Calculated properties

compound; functional; remark; reaction barrier measured from the adsorbed reactant [eV]; saddle-point energy with respect to the gaseous reactant [eV]
*MoF6 → *MoF5 + *F over Mo(111); r2SCAN+rVV10//rev-vdW-DF2; "the same calculation in rev-vdW-DF2 missed its lab check; the saddle is mainly another motion than the bond's breaking; the top lies below the separated reactants or products"; -0.19; -4.26